Computed values

PBE+D3(BJ) gives Zn3Sn5O8 in P4mm, #99 a formation energy per atom of -1.20 eV/atom. MACE-MPA-0 (machine-learned potential) gives NiAs-type PtBi in P6_3/mmc, #194 a formation energy per atom of -0.30 eV/atom. PET-OMAD-S (machine-learned potential) predicts that Ga3AlN3Sb in Pmm2, #25 has a formation energy per atom of -0.37 eV/atom. LAK gives Pb3Zr2TiO9 in Amm2, #38 (remark: doubtful: it includes the strain energy of another functional's geometry) a formation energy per atom of -2.76 eV/atom. r2SCAN+rVV10 gives BiSbTe3 in Cm, #8 (remark: doubtful: it includes the strain energy of another functional's geometry) a formation energy per atom of -0.19 eV/atom. WC predicts that Au4GaSb in R3, #146 (remark: doubtful: it includes the strain energy of another functional's geometry) has a formation energy per atom of 0.03 eV/atom. revTPSS gives SiSn in F-43m (remark: doubtful: it includes the strain energy of another functional's geometry) a formation energy per atom of 0.16 eV/atom. DFT (PBEsol) predicts that ScAl2InO6 in R3, #146 has a formation energy per atom of -2.86 eV/atom. DFT (PBEsol) gives ZnGeN2 in R3m, #160 (remark: doubtful: it includes the strain energy of another functional's geometry) a formation energy per atom of -0.13 eV/atom. revTPSS gives ordered Ta0.5Nb0.5Co3 in Fm-3m, #225 a formation energy per atom of -0.18 eV/atom. RPBE predicts that NbWTe4 in Cm, #8 (remark: doubtful: it includes the strain energy of another functional's geometry) has a formation energy per atom of -0.23 eV/atom. PBE+D3 predicts that In4Al2P3As3 in Pmm2, #25 has a formation energy per atom of -0.35 eV/atom. PBE+U predicts that Fe2Al2As2O9 in Pbam, #55 has a formation energy per atom of -2.24 eV/atom. DFT (PBEsol) gives Ba2FeNbO6 in P4/mmm, #123 (initially P4/mmm) (remark: not the ground state) a formation energy per atom of -2.64 eV/atom. DFT (PBE) gives Cd2BeS2Se in Imm2, #44 a formation energy per atom of -0.65 eV/atom. vdW-DF-C09 gives ordered Zr0.5Ti0.5Si in Pmn2_1, #31 a formation energy per atom of -0.91 eV/atom. DFT (PBE) predicts that Dy4Ni3Bi8 in P-4m2 has a formation energy per atom of -0.48 eV/atom. DFT (PBE) gives Zn3P2O8 in C2/c, #15 a formation energy per atom of -1.93 eV/atom. Measurements on Zn3P2O8 (phase not stated) find a formation enthalpy of -2892 kJ/mol, or -2.306 eV/atom (298 K). AM05 gives TlLi2CuO2 in I4mm, #107 a formation energy per atom of -1.16 eV/atom. SevenNet-l3i5 (machine-learned potential) gives HgBiO2 in P6_3/mmc, #194 a formation energy per atom of -0.63 eV/atom. SevenNet-l3i5 (machine-learned potential) gives Ba2TiNbO6 in P4/mmm, #123 a formation energy per atom of -2.93 eV/atom. WC gives LaBi2Pb in P4/mmm, #123 a formation energy per atom of -0.58 eV/atom. r2SCAN+rVV10 predicts that MnHfSi in P63/mmc (remark: doubtful: it includes the strain energy of another functional's geometry) has a formation energy per atom of -0.30 eV/atom. SCAN gives Sb2MnFeO6 in R3 (remark: not the ground state; doubtful: it includes the strain energy of another functional's geometry) a formation energy per atom of -1.54 eV/atom.